First-principles data

Calculations on OH* on O-precovered Mo(110), 8.0 O nm⁻² (1.12 nm² cell) with rev-vdW-DF2 yield a shortest O–Mo bond length between adsorbate and surface of 2.12 angstrom and an O–H bond distance in the adsorbate of 0.98 angstrom.